Computed values

At the DFT (r2SCAN) level, orthorhombic AuAgY (space group No. 63) shows an interband ε2 (0.5 eV) of 14, an interband ε2 (0.75 eV) of 9.9, an interband ε2 (1 eV) of 10, an interband ε2 (1.25 eV) of 15, an interband ε2 (1.5 eV) of 21 and an interband ε2 (2 eV) of 19.
At the DFT (r2SCAN) level, orthorhombic ZnGeAsP (space group No. 24) shows a band centre from the valence band top (filled shells, As 4s) of -10.96 eV, an electrons per atom (filled shells, As 4p) of 3.9, a band centre from the valence band top (filled shells, As 4p) of -3.01 eV, an electrons per atom (filled shells, P 3p) of 4.0 and a band centre from the valence band top (filled shells, P 3p) of -3.33 eV.
At the DFT (r2SCAN) level, hexagonal Al3PtSc3Si2 (space group No. 189) shows a states at Fermi level with spin-orbit coupling of 0.41 per eV per atom and a cohesive energy with spin-orbit coupling of 5.07 eV/atom.
At the DFT (r2SCAN) level, orthorhombic ZnAu5Mg2 (space group No. 55) shows a quadrupole coupling size (Zn) of 7.60 MHz and a highest NQR line (Zn) of 2.13 MHz.
At the r²SCAN+rVV10 level, cubic Cr2CuTe4 (space group No. 227) shows a states at the Fermi level per eV per atom of its element (Cu 3d) of 0.19, a states at the Fermi level per eV per atom of its element (Cr 3d) of 0.19, a states at the Fermi level per eV per atom of its element (Te 5s) of 0.004 and a states at the Fermi level per eV per atom of its element (Te 5p) of 0.41.
At the DFT (r2SCAN) level, tetragonal Be2LiNa2H7 (space group No. 113) shows a volume of 10.1 Å³ per atom.
According to r²SCAN+U, trigonal PtCoSbO6 (space group No. 163) has a plasma frequency of 1.46 eV, a rms Fermi velocity of 1.66 ×10⁵ m/s, a resistivity times mean free path of 39.9 ×10⁻¹⁶ Ω m², a lowest plasma frequency of 1.43 eV, a highest plasma frequency of 1.52 eV and a resistivity times mean free path along best axis of 35.5 ×10⁻¹⁶ Ω m².
At the DFT (r2SCAN) level, Ba2RhF8 (space group C2/m) shows a mean Bader basin volume (Ba) of 24.5 Å³, a mean Bader basin volume (Rh) of 10.6 Å³ and a mean Bader basin volume (F) of 16.2 Å³.
According to DFT (r2SCAN), orthorhombic MoWZr (space group No. 74) has a shear modulus of 76.3 GPa, a Young's modulus of 204 GPa, a Poisson ratio of 0.34, a density of 11.2 g/cm³, a hydrostatic bulk modulus of 210 GPa and a universal anisotropy index of 0.07.
According to r²SCAN+rVV10, PbUTe2O8 (space group P21/c) has a mean Bader basin volume (Pb) of 22.0 Å³, a mean Bader basin volume (U) of 14.1 Å³, a mean Bader basin volume (Te) of 17.2 Å³ and a mean Bader basin volume (O) of 14.3 Å³.
At the DFT (r2SCAN) level, cubic PdSbAs (space group No. 198) shows a plasma frequency of 2.51 eV, a rms Fermi velocity of 4.45 ×10⁵ m/s and a resistivity times mean free path of 36.9 ×10⁻¹⁶ Ω m².
According to r²SCAN+U, monoclinic Co2Cu4YCaSr4O14 (space group No. 12) has a site moments (Co) of 2.62 μB.
At the r²SCAN+rVV10 level, monoclinic NpCs3O2Cl4 (space group No. 15) shows a bulk modulus of 19 GPa.
According to DFT (r2SCAN), monoclinic Au2NiMg8 (space group No. 12) has a unscreened plasma energy of free electrons of 5.96 eV, a least unscreened plasma energy over polarisations of 5.18 eV, a lowest plasmon of 10.48 eV, a plasmonic quality −ε1/ε2 at 633 nm of 0.82, a sunlight absorbed by an opaque piece of 24 % and a daylight through a 10 nm film of 21 %.
At the DFT (r2SCAN) level, monoclinic In5Ni2Sc4 (space group No. 10) shows a field gradient Vzz (Ni) of 5.73 ×10²¹ V/m², a field gradient's asymmetry (Ni) of 0.51, a quadrupole coupling size (Ni) of 22.5 MHz and a highest NQR line (Ni) of 11.7 MHz.
According to r²SCAN+U, triclinic NiYF6 (space group No. 2) has an electron density of states mass of 4.1 m_e, an effective density of conduction states at 300 K of 2.1e+20 per cm³, a distance to the conduction bottom of the other spin of 1.45 eV, a hole mass of 2.8 m_e, a hole density of states mass of 5.7 m_e and an effective density of valence states at 300 K of 3.4e+20 per cm³.